First-principles data

1. YFe2B2 (space group I4/mmm): DFT-r2SCAN Y magnetic moment -0.07 μ_B, Fe magnetic moment 1.69 μ_B, B magnetic moment -0.14 μ_B